Calculated properties

[PBEsol] ScInN₂ [Pmmm, orthorhombic]: heat of formation = -0.95 eV atom⁻¹
[PBEsol] Hg6Si2O7 [C2/m], +1% biaxial strain in the (010) plane: largest Hg–ligand distance in the first coordination shell = 2.177 Å, lattice strain perpendicular to the (010) planes = -1.891 %
[PBEsol] Sc₂InAlN₄ [R3̄m, rhombohedral] (remark: without LO-TO splitting): maximum zone-center phonon frequency (no LO-TO splitting) = 673 1/cm
[PET-MAD-S 1.6 (machine-learned potential)] ZnSn [I-4m2]: atomic volume = 22.0 A^3/atom